Simulation summary

With LAK, we obtain for orthorhombic intermetallic Hf$_2$Zr$_3$Al in Amm2 (remark: doubtful: it includes the strain energy of another functional's geometry) a formation energy referenced to the P$\bar{6}$2m phases of Hf$_5$Al and Zr$_5$Al of 3.400 meV per atom.